Pd2Ni2GeSi3 in No. 6, +0.75% biaxial strain in the (001) plane
functional: PBE
electronic density of states near the Fermi level (within about 0.2 eV): 0.317 states/eV per atom

CuInS2 in No. 156
functional: PBEsol
density: 4.840 g/cm3
average distance from each atom to its closest neighbor: 2.326 angstrom
unit cell dimension a: 3.872 angstrom
lattice constant c: 6.408 angstrom
shortest Cu nearest-neighbor distance: 2.285 angstrom
experimental value: CuInS2 (chalcopyrite, I-42d): density 4.75 g/cm³